Compound & Space group & System & Theory & Remark & Result \\
\hline
HfTiV10 & C2/m & - & DFT-PBEsol & doubtful: the cell and its end members may not have kept one structure & excess enthalpy over a mechanical mixture of Cmmm TiV$_5$ and Cmmm HfV$_5$ 3.876 meV atom⁻¹ \\
In2GaTeSe2 & Cm & sheet, 1 layer & HSE06+D3 & doubtful & conduction band minimum below the vacuum level 3.8 eV \\